Simulation summary

- NaBaIr (R-3m): r2SCAN E_form -0.2 eV per atom
- CuV2O6 (C2/c): r2SCAN E_form -2.1 eV per atom
- Sr2PdZn7 (No. 115): r2SCAN E_form -0.3 eV per atom
- Tl2GeBr2F2 (I4/mmm): r2SCAN E_form -1.4 eV per atom
- Rb2AgRhF6 (No. 225): r2SCAN E_form -2.3 eV per atom
- Ca2GeO4 (No. 14): r2SCAN E_form -2.8 eV per atom
- KAgTiSe3 (P21/m): r2SCAN+rVV10 E_form -1.1 eV per atom
- As2O5 (No. 19): r2SCAN E_form -1.2 eV per atom [measured: formation enthalpy = -221.1 kcal/mol, or -1.37 eV/atom (298 K)]
- Ba2Pd6SnB (R-3m): r2SCAN E_form -0.6 eV per atom
- Ag2AlTi2S6 (C2/m): r2SCAN E_form -1.1 eV per atom
- Fr2ZnF6 (Fm-3m): r2SCAN E_form -2.2 eV per atom
- Li2Ca3Br8 (No. 64): r2SCAN+rVV10 E_form -2.1 eV per atom
- CuAg2Au (P4/nmm): r2SCAN E_form 0.0 eV per atom
- Tl4TeIF (No. 11): r2SCAN+rVV10 E_form -0.9 eV per atom
- Mg2PtIrO8 (Cmmm): r2SCAN E_form -1.3 eV per atom
- Co3Al (Pmmn): r2SCAN E_form -0.1 eV per atom